Computed values

We ran r2SCANh on cubic LaH2 and found that its net moment is 0.00 μB per atom.

We ran BLYP on Cr2SiO4 (Fddd) (remark: in its own antiferromagnetic order) and found that its net moment is 0.00 μB per atom.

We ran r2SCANh on EuIr2Si2 (I4/mmm, tetragonal) (remark: in its own antiferromagnetic order) and found that its net moment is 0.00 μB per atom.

When linnaeite (Co3S4) is calculated with RPBE (remark: in its own antiferromagnetic order), the net moment is 0.00 μB per atom.

We ran r2SCAN on CuMnO2 (C2/m, monoclinic) (remark: in its own antiferromagnetic order) and found that its net moment is 0.00 μB per atom.

When hcp Ho is calculated with LAK (remark: 4f moments left out), the net moment is 0.67 μB per atom. In the lab, Ho (P63/mmc) shows a saturation moment per atom of 10.3 μB (observed saturation moment).

We ran r2SCAN0 on B1 GdAs (remark: in its own antiferromagnetic order) and found that its net moment is 0.00 μB per atom.

We ran r2SCAN+D3 on FeB-type LaSi (Pnma) and found that its net moment is 0.22 μB per atom.

When Co2Si (Pnma) is calculated with HSE06, the net moment is 0.84 μB per atom.

When B20 MnSi (P213, cubic) is calculated with PBE0, the net moment is 0.01 μB per atom. In experiments on it, the saturation moment per atom is 0.2 μB (magnetization measurement).

When rutile NiF2 (P42/mnm) is calculated with r2SCAN+rVV10 (remark: in its own antiferromagnetic order), the net moment is 0.00 μB per atom.

We ran HSE06+D3 on francisite (BiCu3O2(SeO3)2Cl) and found that its net moment is 0.20 μB per atom.